Computed values

| Crystal | Case | Method | Result |
|---|---|---|---|
| gaseous SrBr | name: strontium monobromide | ωB97M-V without VV10//ωB97X-D3(BJ) | μ_tot 4.73 D |
| gaseous In2(C2H6NO)2(Me)4 (C2H6NO has SMILES CN(C)[O-]) | from the crystal with space group P21/c, 2 formula units per primitive cell, hypothetical packing copied from the Ga analogue | rev-vdW-DF2 | total dipole moment μ_tot 0.00 D; lowest harmonic vibrational wavenumber 14 cm-1; In-O bond length (avg.) 2.137 Å; In-C bond length (avg.) 2.171 Å; In-N bond length (avg.) 2.339 Å |
| an isolated pair of neutral Sc and Mo atoms | lowest electronic state found, positive if the Mo end is positive | scalar-relativistic r2SCAN | dipole moment at a separation of 2 Å -1.88 D |
| gaseous PbOCl2 | name: dichlorooxolead | ωB97M-V without VV10//ωB97X-D3(BJ) | μ_tot 1.57 D |
| gaseous Ta(NtBu)(NEt2)3 | name: (tert-butylimido)tris(diethylamido)tantalum (TBTDET) | ωB97M-V without VV10//ωB97X-D3(BJ) | μ_tot 1.60 D |
| gaseous ZrS2 | name: zirconium disulfide | ωB97M-V without VV10//ωB97X-D3(BJ) | μ_tot 7.21 D |
| gaseous RhC16F6H20N4, the monomer of Rh2(C8H10F3N2)4 (C8H10F3N2 has SMILES CC(C)(C)c1cc(C(F)(F)F)[n-]n1) | from the crystal with space group I41/a, 2 formula units per primitive cell, an ordered model of a disordered crystal | rev-vdW-DF2 | total dipole moment μ_tot 0.09 D |
| gaseous InH2F | name: fluorodihydridoindium | ωB97M-V without VV10//ωB97X-D3(BJ) | μ_tot 3.11 D |